## transition state for conversion of SnHCl and H2 into SnH2 and HCl by homogeneous vapor-phase protonolysis, via the spin-singlet route
ωB97X-D3(BJ) results
Sn···Cl separation in the bond undergoing cleavage: 2.74 Å
Sn-Cl Mayer bond order (breaking bond): 0.44
breaking H–H bond length: 1.21 Å
H-H Mayer bond order (breaking bond): 0.26
r_Sn–H (forming bond): 1.88 Å
Mayer bond index for the forming Sn-H bond: 0.64

## activated complex through which SnCl2 and SiH2I2 exchange ligands in the gas phase to form SnClI and SiH2ClI, via the spin-singlet route
ωB97X-D3(BJ) results
Sn···Cl separation in the bond undergoing cleavage: 2.60 Å
Sn-Cl Mayer bond order (breaking bond): 0.51
Si···I separation in the bond undergoing cleavage: 2.73 Å
Si-I Mayer bond order (breaking bond): 0.64
r_Sn–I (forming bond): 2.82 Å
Mayer bond index for the forming Sn-I bond: 0.70

## reactant complex (RC) of the protolysis Sn(NH2)3Cl(g) + NH3(g) → Sn(NH2)4(g) + HCl(g), singlet state
ωB97X-D3(BJ) results
Sn–Cl distance (bond broken in the reaction): 2.37 Å
Mayer bond order of the Sn–Cl bond broken in the reaction: 0.86
H–N distance (bond broken in the reaction): 1.01 Å
Mayer bond order of the H–N bond broken in the reaction: 0.98
distance between the Sn and N atoms that become bonded in the reaction: 2.49 Å
bond order (Mayer) of the Sn–N bond formed on going from reactants to products: 0.29